DFT results

## Ta2Mn3Al in Cmmm, no. 65, -1.2% biaxial strain in the (001) plane
DFT (r2SCAN) results
density of electronic states g(E) within roughly 0.2 eV on either side of the Fermi level: 0.459 states/eV per atom
spin polarisation of the electronic states near the Fermi level: -82.79 %
largest local spin magnetic moment μ_spin: 1.037 Bohr magnetons

## Co4AsP3O4 in Cm, no. 8
DFT-PBEsol results
volume: 10.7 Å³ per atom

## WMoRuCo5 in C2, no. 5
DFT-PBEsol results
density of electronic states g(E) within roughly 0.4 eV on either side of the Fermi level: 0.898 states/eV per atom
ΔE relative to the Amm2 configuration: -0.209 meV atom⁻¹

## PtIrNi in P3m1, no. 156
vdW-DF-C09 results
magnetic moment per atom: 0.24 μ_B/atom

## Zr3Ti2VCu2 in C2
DFT (r2SCAN) results
density of electronic states g(E) within roughly 0.2 eV on either side of the Fermi level: 0.891 states/eV per atom
spin polarisation of the electronic states near the Fermi level: -17.40 %
largest local spin magnetic moment μ_spin: 2.012 Bohr magnetons

## Sr3MnFeO7 in Cmmm, no. 65
HSE12s results
density of electronic states g(E) within roughly 0.4 eV on either side of the Fermi level: 0.082 states/eV per atom
spin polarisation of the electronic states near the Fermi level: 96.13 %
largest local spin magnetic moment μ_spin: 3.837 Bohr magnetons

## Zr2Fe2GeSb in I-42d, spins alternating (001) planes
v2-sregTM results
magnetic moment per atom: 0.00 μ_B/atom

## Al2Fe3Ge in R-3m, no. 166
WC results
remark: not the ground state
magnetic moment per atom: 0.76 μ_B/atom